Calculated properties

Calculations on Sn2Sc2Y2C (space group I4/mmm) with r²SCAN yield a R(450 nm) of 40 %, a R(550 nm) of 50 %, a R(633 nm) of 49 % and a R(650 nm) of 49 %.